Formula & System & Functional & Remark & NQCC C_Q for ¹⁷O [MHz] \\
\hline
a-InGaZnO$_4$ obtained at a quenching rate of 270 K ps⁻¹ & O atom (bonded to 2 In, 1 Ga and 1 Zn; 3.31 Å from the defect) at an O vacancy (charge 0; the missing O was bonded to 1 In and 2 Ga; nearest metals Ga at 1.7 Å, In at 2.0 Å, Ga at 2.1 Å, Ga at 3.0 Å and Zn at 3.3 Å) & HSE06 on r2SCAN geometries & such values missed their lab check; a learned potential made the glass & -2.65 \\